DFT results

We ran r²SCAN on AlGeLa₂ (space group Amm2, No. 38) and found that its abs(C_Q) for Ge is 18.0 MHz and its Ge NQR frequency ν_NQR (highest line) is 2.92 MHz.
We ran r²SCAN on CaCu₂Ga₅ (space group Immm, No. 71) and found that its colour parameter L* is 88, its CIELAB a* (+ red, − green) is -2, its CIELAB b* is 1 and its CIE 1976 a,b chroma is 2.
We ran r²SCAN on Cr₃Se₆Tl₂ (space group C2/m, No. 12) and found that its band center ε_4p − E_F of occupied Se states is -2.66 eV.
We ran r²SCAN on Ir₂MoTa (space group I4/mmm, No. 139) and found that its plasma energy ħω_p is 7.14 eV, its rms Fermi velocity ⟨v_F²⟩^(1/2) is 6.56 ×10⁵ m/s, its figure of merit ρ_0λ is 6.87 ×10⁻¹⁶ Ω m², its lowest plasma frequency ω_p is 6.26 eV, its maximum plasma frequency is 7.54 eV and its product of bulk resistivity and mean free path (ρ_0λ) along the optimal axis is 6.00 ×10⁻¹⁶ Ω m².
We ran r2SCAN+U on BiFeSc2O6 (space group R3) and found that its K_0 is 168 GPa.
When FeRbSe₂ (space group C2/c, No. 15) is calculated with r2SCAN+rVV10, the energy offset ΔE to the next same-spin valence band is 0.27 eV.
When Co₂In₅Zr₄ (space group P2/m, No. 10) is calculated with r²SCAN, the 5p orbital population per In atom (occupied states) is 2.2 and the band center ε_5p − E_F of occupied In states is -2.83 eV.
We ran r2SCAN shifted to the HSE06 gap on CuLaO₆RuSr (space group Pc, No. 7) and found that its index of refraction at 589 nm almost perpendicular to the ab-plane is 2.78, its n (λ = 589 nm, E at 3° to a) is 2.96 and its refractive index along the b axis at 589 nm is 3.04.
We ran r2SCAN+rVV10 on BiSb₂Sc₃ (space group C2/c, No. 15) and found that its ħω_p (intraband, unscreened) is 2.66 eV, its lowest plasmon excitation energy is 15.57 eV, its solar absorptance of an opaque sample is 55 %, its visible light transmission (VLT) through a 10 nm film is 27 %, its width of the hyperbolic region is 0.00 eV and its interband ε_2 averaged over 800–2500 nm is 12.
We ran r²SCAN on Ga₃PtY (space group I4mm, No. 107) and found that its minimum Pt–Ga interatomic distance is 2.41 Å and its minimum Y–Ga interatomic distance is 3.12 Å.
When AsNb₃ (space group P4₂/n, No. 86) is calculated with r²SCAN, the colour parameter L* is 80, the CIELAB a* (+ red, − green) is 0.00, the CIELAB b* is 2 and the CIE 1976 a,b chroma is 2.
We ran r2SCAN+rVV10 shifted to the HSE06 gap on Sr3NbAs3O (space group Pnma) and found that its RI at 589 nm (along a) is 2.87, its refractive index along the b axis at 589 nm is 4.24 and its refractive index at 589 nm for light polarized along c is 4.18.